DFT results

According to DFT (r2SCAN), hexagonal YRhAl (#189) has a R at λ = 450 nm of 57 %, a R at λ = 550 nm of 45 %, a R at λ = 633 nm of 48 % and a R at λ = 650 nm of 50 %.
According to DFT (r2SCAN), orthorhombic Ba3Au4 (#71) has a R at λ = 450 nm of 47 %, a R at λ = 550 nm of 36 %, a R at λ = 633 nm of 49 % and a R at λ = 650 nm of 51 %.
At the DFT (r2SCAN) level, trigonal TiTaAlC (#164) shows a R at λ = 450 nm of 44 %, a R at λ = 550 nm of 43 %, a R at λ = 633 nm of 49 % and a R at λ = 650 nm of 51 %.
At the DFT (r2SCAN) level, cubic Sc6Al2C (#225) shows a R at λ = 450 nm of 46 %, a R at λ = 550 nm of 45 %, a R at λ = 633 nm of 53 % and a R at λ = 650 nm of 56 %.